First-principles data

crystal  space group  system  theory  remark  formation energy E$_f$ [eV]
rhombohedral Sc$_2$PbZrO$_6$  No. 146  neutral Pb self-interstitial ($\mathrm{Pb_{i}}$), relative to the pure elements, supercell of 30 atoms  LDA  doubtful: it includes the strain energy of another functional's geometry  4.74